r²SCAN predicts that tetragonal VTaNbC₃ (110) (I4mm) (4.4 Å film) has a work function of 3.41 eV.

GGA-PBEsol gives tetragonal BaMn₂Bi₂ (100) (I4/mmm) (6.8 Å film) (remark: not the ground state) a work function of 3.28 eV.